First-principles data

Within r2SCAN+rVV10, a surface O atom (bonded to H and 2 La, and to Al of the adsorbate; donating an H bond to O; 0.2 Å above the adsorbate-free surface's top heavy atom) beside the adsorbed product of the step O-H* + AlEt3 → O-AlEt2* + C2H6 on hydroxylated hexagonal La$_2$O$_3$(0001) with a surface OH concentration of 10.0 × 10¹⁴ cm⁻² (surface coverage 0.83 nm⁻²) (remark: one of several forms of this termination; the surface is metastable, as it has a lower form; the product may have lower forms) is found to have a bond length O-H of 0.98 Å, a shortest bond length O-La of 2.61 Å, a longest bond length O-La of 2.79 Å, a bond length O-Al (to the adsorbate) of 1.82 Å and a hydrogen-bond length from H to its acceptor (donated to O) of 1.90 Å.